Simulation summary

compound, system, method, remark, "distance from the Bi atom to its nearest neighbour, S (charge +2) [Å]", displacement of the Bi atom from the lattice site (charge +2) [Å]
zinc-blende ZnS, Bi-on-Zn substitution, HSE06, this charge state isn't settled, 2.57, 0.04